| compound | space group | system | functional | remark | result |
|---|---|---|---|---|---|
| tetragonal GaAl2BN4 | I-4 | (100) face, 6.3 Å thick | r²SCAN+D3(BJ)-ATM | doubtful: a missing or small moment may come from starting with too little spin, or none | surface energy 5.23 J m-2 |
| tetragonal ordered Ga0.2Al0.8As0.8Sb0.2 | I-4m2 | (100) face, 6.1 Å thick | HSE06 | - | EA 4.81 eV |
| cubic UGe3 | Pm-3m | (111) face, 7.2 Å thick | mBEEF | - | E_vac − EF 4.17 eV |
| HfZr2 | Cmcm | (001) surface, 10.1 Å film | GAM | - | near-Fermi-level density of states (DOS, window half-width ≈ 0.2 eV) 1.496 states/eV per atom |
| LaPd2Ga | R-3m | (10-10) surface, 7.6 Å film | HISS | - | near-Fermi-level density of states (DOS, window half-width ≈ 0.2 eV) 0.514 states/eV per atom |
| orthorhombic Ti3Ir | Immm | neutral point defect Ti_Ir, 36-atom simulation cell | PBEsol | - | near-Fermi-level density of states (DOS, window half-width ≈ 0.4 eV) 1.138 states/eV per atom |
| tetragonal CrRu5Al4 | P4/mmm | - | PBEsol | without LO-TO splitting | highest phonon wavenumber at q = 0 (without LO–TO splitting) 356 cm⁻¹ |
| rhombohedral InGaNAs | R3m | (11-20) face, 7.4 Å thick | HISS | - | ionization potential (IP) 5.43 eV |
| trigonal RhAuSn2 | P-3m1 | (11-20) face, 10.4 Å thick | PBEsol | - | E_vac − EF 4.58 eV |
| triclinic BaBi2F12 | P-1 | - | SCAN0 | - | theoretical E_LUMO − E_HOMO 5.931 eV |
| trigonal ZrVI6 | P-31m | point defect Te_I, 1 out of 18 | r²SCAN+D3(BJ) | not the ground state | lattice parameter a 7.204 Å; c-axis lattice parameter 6.737 Å; avg. dopant–NN distance (2 neighbors) 2.726 Å; atomic volume change ΔΩ/Ω0 -0.786 % |
| monoclinic Ta2MoGe2Si4 | C2 | (001) face, 6.6 Å thick | HISS+SOC | - | E_vac − EF 4.21 eV |